Al1 C3 Nb4 [P63/mmc], Be at infinite dilution by r2SCAN -> enthalpy of solution of Be substituting for C 0.67 eV, E_sol(Be_C) at the solubility limit 0.94 eV, Be_C defect relaxation volume ΔV_rel 2.5 Å^3
V5Ga2C3 [R-3m], dilute Be solute by r2SCAN -> enthalpy of solution of Be substituting for C 2.00 eV, E_sol(Be_C) at the solubility limit 2.24 eV, Be_C defect relaxation volume ΔV_rel 3.8 Å^3
Ti5VC4 [C2/m], dilute Be solute by r2SCAN -> enthalpy of solution of Be substituting for C 0.78 eV, E_sol(Be_C) at the solubility limit 1.15 eV, Be_C defect relaxation volume ΔV_rel 4.7 Å^3